Simulation summary

pseudomorphic Ti on clean W-terminated WC(0001), film thickness of 3 monolayers / r2SCAN+rVV10 / E_vac − EF: 4.14 eV / minimum first-layer–substrate W distance: 2.76 angstrom / magnitude of the Hirshfeld spin population N↑ − N↓ per atom in the top layer: 1.29 μ_B / first moment of the top layer's d-projected DOS relative to EF: 1.20 eV
Al-terminated Al3Ti(110) with an adlayer of NH2, simulation cell of 1.4 nm² in the surface plane / rev-vdW-DF2 / work function Φ at 5.7 nm⁻²: 2.45 eV
adlayer of tmm on Ru(10-11), 0.93 nm² cell, tmm: trimethylenemethane / rev-vdW-DF2 / work function Φ at 1.1 nm⁻²: 4.50 eV / mean atoms-in-molecules (Bader) net charge per adsorbate at 1.1 per square nanometre: -0.52 e / work function Φ at 2.2 nm⁻²: 4.03 eV / mean atoms-in-molecules (Bader) net charge per adsorbate at 2.2 per square nanometre: -0.59 e / work function Φ at 3.2 nm⁻²: 3.92 eV / mean atoms-in-molecules (Bader) net charge per adsorbate at 3.2 per square nanometre: -0.57 e
Al2Cu (I4/mcm), freestanding 0.37-nm-thick (101)-oriented thin film, slab of 6 atomic layers cleaved to leave Al 0.34 Å above the underlying Cu plane on each face / r2SCAN meta-GGA (remark: this method missed its lab check on elements' work functions) / electron work function: 4.58 eV
Al-terminated RuAl(100) with an adlayer of C2H5, simulation cell of 1.07 nm² in the surface plane / rev-vdW-DF2 (remark: a forced packing, past saturation) / work function Φ at 10.2 nm⁻²: 4.85 eV / mean atoms-in-molecules (Bader) net charge per adsorbate at 10.2 per square nanometre: -0.69 e / work function Φ at 11.2 nm⁻²: 4.43 eV / mean atoms-in-molecules (Bader) net charge per adsorbate at 11.2 per square nanometre: -0.72 e
initially bare Rh(111), after adsorbing 16.1 H per nm², 0.75 nm² cell / rev-vdW-DF2//r2SCAN+rVV10 (remark: r2SCAN+rVV10 missed its lab check on level shifts; r2SCAN+rVV10's magnetism here may be an artefact) / φ: 5.35 eV / ΔWF vs. unmodified surface: -0.09 eV
iridium (211) substrate carrying an adsorbed layer of atomic nitrogen, simulation cell of 1.09 nm² in the surface plane / rev-vdW-DF2 / work function Φ at 0.9 nm⁻²: 5.69 eV / mean atoms-in-molecules (Bader) net charge per adsorbate at 0.9 per square nanometre: -0.68 e / work function Φ at 3.7 nm⁻²: 6.01 eV / mean atoms-in-molecules (Bader) net charge per adsorbate at 3.7 per square nanometre: -0.68 e / work function Φ at 5.5 nm⁻²: 6.00 eV / mean atoms-in-molecules (Bader) net charge per adsorbate at 5.5 per square nanometre: -0.70 e
O-covered NiSi2(111) surface with Si termination (atomic O adlayer), simulation cell of 1.15 nm² in the surface plane / rev-vdW-DF2 (remark: the surface itself rearranges; lies above a mixture of thinner and denser layers in rev-vdW-DF2; may be far too high, as forms that rebuild the surface were set aside) / work function Φ at 10.4 nm⁻²: 5.99 eV / mean atoms-in-molecules (Bader) net charge per adsorbate at 10.4 per square nanometre: -1.50 e
an adlayer of atomic H on Ni/Si-terminated NiSi(111), 1.16 nm² cell / rev-vdW-DF2 / work function Φ at 18.1 nm⁻²: 4.86 eV / mean atoms-in-molecules (Bader) net charge per adsorbate at 18.1 per square nanometre: -0.47 e
pseudomorphic Os on monolayer h-BN, 1 ML / r2SCAN+rVV10 / E_vac − EF: 5.98 eV / minimum first-layer–substrate N distance: 3.61 angstrom / net Bader charge per atom of the first layer: 0.00 e / magnitude of the Hirshfeld spin population N↑ − N↓ per atom in the top layer: 0.61 μ_B / first moment of the top layer's d-projected DOS relative to EF: -1.68 eV
lone Li atom on free-standing graphene with a 4-vacancy cluster comprising one C site and its three adjacent sites, adsorption minimum, periodically repeated 68-atom sheet / r2SCAN+rVV10 / adatom-side work function: 4.54 eV
bare Au(100), 1.34 nm² cell / rev-vdW-DF2//r2SCAN+rVV10 / φ: 5.31 eV
pseudomorphic Ru/Mo(100), 1 ML / r2SCAN+rVV10 (remark: the slab's magnetism may be an artefact) / E_vac − EF: 4.43 eV / minimum first-layer–substrate Mo distance: 2.53 angstrom / net Bader charge per atom of the first layer: -0.62 e / magnitude of the Hirshfeld spin population N↑ − N↓ per atom in the top layer: 0.00 μ_B / first moment of the top layer's d-projected DOS relative to EF: -1.56 eV
an adlayer of N(CH3)2 on Al/Ni-terminated NiAl(110), 0.94 nm² cell / rev-vdW-DF2 (remark: the surface itself rearranges; at best metastable in rev-vdW-DF2; a forced packing, past saturation) / work function Φ at 7.5 nm⁻²: 3.54 eV / mean atoms-in-molecules (Bader) net charge per adsorbate at 7.5 per square nanometre: -0.77 e
ScAl3 (Pm-3m), freestanding 3.07-nm-thick (111)-oriented thin film, number of atomic layers N = 13 / PBEsol on rescaled r2SCAN geometries (remark: this method missed its lab check on elements' work functions) / electron work function: 4.35 eV
atomic F adlayer on Si-terminated C49-TiSi2(021) (a < c < b), simulation cell of 1.36 nm² in the surface plane / rev-vdW-DF2 (remark: the surface itself rearranges; lies above a mixture of thinner and denser layers in rev-vdW-DF2) / work function Φ at 7.4 nm⁻²: 5.94 eV / mean atoms-in-molecules (Bader) net charge per adsorbate at 7.4 per square nanometre: -0.86 e
ethylcyclopentadienyl adlayer on the mixed Al/Co-terminated CoAl(110) surface, simulation cell of 0.91 nm² in the surface plane / rev-vdW-DF2 / work function Φ at 1.1 nm⁻²: 4.20 eV / mean atoms-in-molecules (Bader) net charge per adsorbate at 1.1 per square nanometre: -0.72 e / work function Φ at 2.2 nm⁻²: 3.83 eV / mean atoms-in-molecules (Bader) net charge per adsorbate at 2.2 per square nanometre: -0.94 e / work function Φ at 4.4 nm⁻²: 3.64 eV / mean atoms-in-molecules (Bader) net charge per adsorbate at 4.4 per square nanometre: -0.79 e
ruthenium film strained to the in-plane lattice constant of fcc Co(100), film thickness of 2 monolayers / r2SCAN+rVV10 / E_vac − EF: 5.14 eV / minimum first-layer–substrate Co distance: 2.62 angstrom / net Bader charge per atom of the first layer: -0.03 e / magnitude of the Hirshfeld spin population N↑ − N↓ per atom in the top layer: 0.12 μ_B / first moment of the top layer's d-projected DOS relative to EF: -1.76 eV
one platinum atom on an unsupported, defect-free monolayer of 1H-NbS2, adsorption minimum, periodically repeated 48-atom sheet / rev-vdW-DF2 / adatom-side work function: 5.89 eV
copper (111) substrate carrying an adsorbed layer of atomic boron, simulation cell of 0.9 nm² in the surface plane / rev-vdW-DF2 / work function Φ at 1.1 nm⁻²: 5.10 eV / mean atoms-in-molecules (Bader) net charge per adsorbate at 1.1 per square nanometre: -0.08 e / work function Φ at 23.3 nm⁻²: 5.06 eV / mean atoms-in-molecules (Bader) net charge per adsorbate at 23.3 per square nanometre: -0.06 e
Ag (Fm-3m), freestanding 1.23-nm-thick (100)-oriented thin film, number of atomic layers N = 6 / r2SCAN meta-GGA (remark: this method missed its lab check on elements' work functions) / electron work function: 4.21 eV
pseudomorphic Ir on Ag(100), 1 monolayer / r2SCAN+rVV10 / E_vac − EF: 5.77 eV / minimum first-layer–substrate Ag distance: 2.82 angstrom / net Bader charge per atom of the first layer: -0.14 e / magnitude of the Hirshfeld spin population N↑ − N↓ per atom in the top layer: 1.27 μ_B / first moment of the top layer's d-projected DOS relative to EF: -1.41 eV
single Ru atom on free-standing graphene with an N-doped divacancy (4 rim C atoms replaced by N), adsorption minimum, periodically repeated 70-atom sheet / r2SCAN+rVV10 / adatom-side work function: 4.12 eV
single titanium atom on free-standing graphene with a divacancy whose 4 rim carbons each carry one H, adsorption minimum, periodically repeated 74-atom sheet / r2SCAN+rVV10 / adatom-side work function: 3.94 eV